| Crystal | Space group | System | Method | Result |
|---|---|---|---|---|
| Sr3PbS4 | I4/mmm | carriers: both | a calculation of masses (PBEsol's bands fitted to HSE06's, with spin-orbit coupling) | valence band complexity factor N$_{v}$*K* from HSE06 5.6; assured p-type complexity factor at the HSE06 level 5.6; smallest HSE06 direct gap between the top two valence bands near the band edge 1.27 eV |
| Ba$_{6}$CdSn$_{3}$Nb$_{2}$O$_{18}$ | I4mm, #107 | - | hybrid DFT (HSE06) | valence band complexity factor N$_{v}$*K* from HSE06 5.3; valence-band DOS effective mass m$_{d}$* from HSE06 2.18 m₀; HSE06 hole effective mass along the lightest direction 0.48 m₀; smallest HSE06 direct gap between the top two valence bands near the band edge 0.50 eV; assured p-type complexity factor at the HSE06 level 5.3; assured hole density-of-states effective mass (HSE06) 2.18 m₀ |